Computed values

| crystal | system | method | remark | stable charge state q at E_F = E_V (amorphous Si3N4) [e] | charge state of lowest formation energy at the conduction band minimum of amorphous Si3N4 [e] |
|---|---|---|---|---|---|
| a regular Si atom (as a self-trapping site) near the interface of SiO2 on Si3N4 | 2.4 Å into the amorphous Si3N4 from interface 1, at a site bonded to 4 N | r2SCAN | one site in one model; shallow levels aren't counted | 0.00 | -1 |